Calculated properties

crystal & symmetry & case & functional & remark & result \\
\hline
gas-phase dissociative ionization e⁻ + WO2Me2 → W(O)Me2⁺ + O + 2 e⁻ & - & - & CCSD(T)//ωB97X-D3(BJ) & not checked against measurements; some of this molecule's thresholds have a large triples correction & thermodynamic threshold energy at 0 K 15.10 eV \\
bare RuAl(110) & - & surface Ru atom (bonded to 6 Al and 4 Ru, and to Cl of the adsorbate; level with the adsorbate-free surface's top heavy atom; one of 3 alike) beside reacted SnCl4 (split into Cl2Sn (on Ru) and 2 × Cl (on Al and Ru)), coverage 1.00 per nm² & RPBE ΔSCF on r2SCAN+rVV10 geometries & its lab check passed, but had no case like this; other products may be lower & ΔBE(Ru 3d5/2) vs. the substrate peak -0.03 eV \\
wurtzite GaN with 33.3% In on the cation sublattice & - & stress-free, Ga$_{32}$In$_{16}$N$_{48}$ SQS supercell, one configuration, monodomain & r²SCAN & not checked against measurements & elastic stiffness C$_{11}$ 301 GPa; elastic stiffness C$_{12}$ 123 GPa; elastic stiffness C$_{13}$ 96 GPa; elastic stiffness C$_{33}$ 324 GPa; elastic stiffness C$_{44}$ 77 GPa \\
reaction P2* → 2 P* on Si-terminated MnP-type RhSi(011) (axes b < a < c) & - & - & harmonic transition-state theory on r2SCAN+rVV10//rev-vdW-DF2 & the same calculation in rev-vdW-DF2 missed its lab check on barriers & log10 of the rate constant of the forward reaction in s⁻¹ at 200 °C 8.9; log10 of the rate constant of the forward reaction in s⁻¹ at 300 °C 9.7; log10 of the rate constant of the forward reaction in s⁻¹ at 400 °C 10.2; log10 of the reverse reaction rate per site in s⁻¹ at unit coverages and 300 °C 6.1 \\
porous organosilica glass (SiCOH) with Me/Si = 2/3 (simulation cell: Si$_{27}$C$_{18}$O$_{45}$H$_{54}$) & - & one CO2 molecule, at rest in the deepest energy well of a single cell, centered 2.64 Å from the closest atom of the undisturbed matrix, with a closest contact of 2.58 Å between O and H & r2SCAN+rVV10 & the glass is a bond-switching model & highest harmonic frequency of the guest (host atoms fixed) 2410 cm⁻¹; guest harm. vib. freq. (2nd highest, glass fixed) 1350 cm⁻¹; rigid-host harmonic frequency ω of guest mode 3 (in descending order of frequency) 640 cm⁻¹; 4th highest guest harmonic frequency in the frozen-host approximation 630 cm⁻¹; 5th highest guest harmonic frequency in the frozen-host approximation 100 cm⁻¹; 6th highest guest harmonic frequency in the frozen-host approximation 80 cm⁻¹ \\
reduced-density amorphous InGaZnO$_4$ (ρ = 4.75 g cm⁻³) & - & In atom (neighbours O at 2.14, 2.14, 2.15, 2.19, 2.23 and 2.48 Å; nearest metal Ga at 3.09 Å; 3.83 Å from the defect) at an O vacancy holding one H (charge 0; as H on metal; the missing O was bonded to 2 Ga and 1 Zn; nearest metals Zn at 1.7 Å, Ga at 1.7 Å, Ga at 2.7 Å, Ga at 3.6 Å and In at 3.8 Å) & HSE06 on r2SCAN geometries & not checked against measurements; a learned potential made the glass; it may ionize in a larger cell; this method's Ga and In couplings were 30 to 70% too small in two measured radicals; the isotropic part lacks core polarization; this form is never the stable one in HSE06 & isotropic hyperfine interaction with the indium-115 nucleus 161 MHz; principal hyperfine parameter A$_{ii}$ of ¹¹⁵In (smallest in magnitude) 158 MHz; intermediate-magnitude principal value of the ¹¹⁵In hyperfine tensor 158 MHz; largest-magnitude principal value of the ¹¹⁵In hyperfine tensor 168 MHz \\
monoclinic HfO2 & P21/c & La on Hf's site next to interstitial H, charge -1, spin 1/2, about C1 symmetry, nucleus: Hf with 7 O at 2.04 to 2.24 Å, 5.64 Å from the atom with the most spin & HSE & hardly checked against measurements for such a metal; this charge is never the stable one; the orbital term is left out, and may be large; the isotropic part lacks core polarization & ¹⁷⁷Hf isotropic hyperfine parameter a$_{iso}$ 14.0 MHz; axial hyperfine constant b of hafnium-177 with A∥ = a + 2b -0.38 MHz \\
Sn occupying Cu sites at the (211) twin boundary of θ-CuAl$_2$ & - & substitutional at the most open Cu site, one solute per 0.74 nm² & r²SCAN & not checked against measurements; a lower, rearranged form isn't counted & bulk-to-segregation-site energy difference for the solute, substitutional in bulk CuAl$_2$ as reference (negative = exothermic segregation) -0.02 eV \\
a free-standing (0001) film of 10 cation layers cut from layered hexagonal (P63/mmc) GaN & - & indexed on a 3.3 × 3.3 × 4.7 Å cell, bare & r2SCAN on r2SCAN+rVV10 geometries & not checked against measurements & surface energy per unit area (mean of both faces) 0.41 J m⁻²; total energy with respect to the bulk wurtzite structure (space group P63mc) 546.7 meV per cation; energy of the crystal that it was cut from relative to the bulk wurtzite (P63mc) phase 498.2 meV per cation; magnitude of the vacuum-level offset between the two faces 0.01 eV \\
a-InZnO (In:Zn = 1:1) & - & Zn atom (bonded to 5 O; 3.99 Å from the defect) at an O vacancy holding one H (charge +1; as H on metal; the missing O was bonded to 3 In and 1 Zn; nearest metals Zn at 1.9 Å, In at 2.2 Å, In at 2.6 Å, In at 2.7 Å and Zn at 2.7 Å) & LAK on r2SCAN geometries & such values missed their lab check; a learned potential made the glass & ⁶⁷Zn quadrupolar coupling constant C_Q 23.1 MHz \\
β-gallium(III) oxide & C2/m, #12 & v$_\text{Ga}$, charge 0, spin 1/2, on the Ga site with 4 O at a mean 1.84 Å, about C1 symmetry, nucleus: O with 1 O at 1.31 Å and 1 Ga at 2.20 Å, with the most spin & PBEsol on HSE06 geometries & this charge is never the stable one & Fermi contact hyperfine coupling a$_{iso}$ of ¹⁷O -23.5 MHz; b(¹⁷O) in A∥ = a + 2b -89.2 MHz; eQV_zz/h at the ¹⁷O nucleus 14.7 MHz; net unpaired spin inside the atomic Voronoi polyhedron 0.532 electrons \\
Si$_2$H$_6$ on p(2×1)-O/W(110), 0.5 ML O in threefold hollows & - & undissociated, 0.88 molecules/nm² & vdW-DF2 & not checked against measurements; at best metastable, as a reacted form is lower in r2SCAN+rVV10 & adsorbate binding energy E$_b$ (more negative = stronger binding) -0.37 eV \\
single copper adatom on copper (100) with molybdenum on a quarter of the top-layer lattice sites & - & - & transition-state theory on r2SCAN+rVV10 with PBEsol's prefactor & not checked against measurements; the added element's arrangement is assumed; the prefactor is assumed, and may be tenfold off & rate per path of the adatom exchange mechanism with a surface-layer atom at 25 °C 0.0074 s⁻¹; rate per path of the adatom exchange mechanism with a surface-layer atom at 100 °C 6.7 s⁻¹; rate per path of the adatom exchange mechanism with a surface-layer atom at 250 °C 16000 s⁻¹; rate per path of the adatom exchange mechanism with a surface-layer atom at 400 °C 1.2e+06 s⁻¹ \\
SiO$_2$ on Si$_{0.75}$Ge$_{0.25}$(110) pseudomorphic to Si & - & Si dangling bond (backed by three Si, a centre of the Pb family) near the interface, at a depth of 1.0 Å in the Si$_{0.75}$Ge$_{0.25}$ from interface 1 & HSE & one site in one model & net spin magnetic moment in charge state -1 0.00 Bohr magnetons; distance from the Si atom to its nearest bonded neighbour, Si, charge state -1 2.347 Å; net atomic charge on the Si atom from IAO population analysis, charge state -1 -0.35 e \\
amorphous indium gallium zinc oxide with an atomic ratio of In:Ga:Zn = 5:1:6 & - & Zn atom (with a share of the trapped electrons; neighbours O at 1.91, 2.12 and 2.13 Å; nearest metal Zn at 2.39 Å; 4.11 Å from the defect) at interstitial H (charge -1; as a hydroxyl; nearest metals Zn at 2.3 Å, Zn at 2.4 Å, Zn at 2.8 Å, Zn at 2.8 Å and In at 2.8 Å) & r²SCAN & not checked against measurements; a learned potential made the glass; it may ionize in a larger cell; metals trap two of the electrons, and in HSE06 such forms are almost never as stable as charge +1; includes a lasting rearrangement of the glass; without the cell's charged background, about 0.2 eV higher per unit of positive charge; with the core hole its sign may differ & ΔE$_B$(Zn 1s, initial state) with respect to the pristine-film Zn average 1.03 eV; Zn 1s binding energy shift in the initial-state approximation, relative to the same atom without the defect 0.86 eV \\
Cl-terminated Si(001)-(2×1) under −1.5% in-plane strain & - & reaction H(g) + Cl* → HCl(g) (abstraction by a radical) at a surface Si atom, periodic surface cell, 2.29 nm² & HSE06-D3(BJ)//r2SCAN+rVV10 with a ωB97M-V cluster correction & not checked against measurements & adsorption energy prior to reaction, negative for binding 0.02 eV; E$_{rxn}$ (separated products vs. separated reactants) -0.29 eV; reaction energy ΔE, separated reactants → adsorbed products (before desorption) -0.53 eV; E$_{des}$ (product) 0.24 eV \\